[HSE06] Pb4Sn3Te7 (space group P-1), neutral Sn vacancy (site 1 of 2), 28-atom cell, from the pure elements (remark: doubtful: it includes the strain energy of another functional's geometry): formation energy = 1.05 eV
[r2SCAN] Mg3Si2 (space group #127), neutral Mg(i) defect, 40-atom supercell, Si-rich conditions (remark: doubtful): formation energy = 1.82 eV
[PBEsol] Y2VIr3 (space group #166), neutral Y(V) defect, relative to the pure elements, supercell of 24 atoms: formation energy = 1.00 eV
[HSE06] BaTi2Nb2O6 (space group #123), neutral V(Nb) defect, relative to the pure elements, supercell of 33 atoms: formation energy = 2.47 eV
[BEEF-vdW] MoSTe (space group #156), neutral H(i) defect, relative to the pure elements, supercell of 36 atoms (remark: doubtful: it includes the strain energy of another functional's geometry): formation energy = 1.16 eV
[PBEsol] HfTi3N (space group #31), neutral V(N) defect, relative to the pure elements, supercell of 30 atoms: formation energy = 4.47 eV
[vdW-DF3-opt2] Mg2Zn4SeTe5 (space group #156), neutral V(Te) defect (site 4 of 5), relative to the pure elements, supercell of 36 atoms (remark: doubtful: it includes the strain energy of another functional's geometry): formation energy = 2.94 eV
[optB88-vdW] Sc3ZnO (space group P63/m), neutral C interstitial, 30-atom cell, from the pure elements (remark: doubtful: it includes the strain energy of another functional's geometry): formation energy = -0.37 eV